Calculated properties

Formula; Space group; Case; Method; Remark; Result
α-quartz SiO2; P3221; Zr on Si's site, charge -1, spin 1/2, about C2 symmetry, nucleus: O with 2 Si at 1.60 to 1.63 Å, 3.56 Å from the atom with the most spin, mean of 2 alike; r2SCAN on HSE06 geometries; a lower, rearranged state exists; "quadrupole coupling eQVzz/h of ¹⁷O -5.25 MHz; net spin on the atom (in its Voronoi cell) 0.027 electrons"
monoclinic HfO2; P21/c; interstitial Au, charge 0, spin 1/2, about C1 symmetry, nucleus: O with 4 Hf at 2.13 to 2.33 Å, 2.95 Å from the atom with the most spin; r2SCAN on HSE06 geometries; "this charge is never the stable one; the sign means little, as η is near 1"; quadrupole coupling eQVzz/h of ¹⁷O 0.33 MHz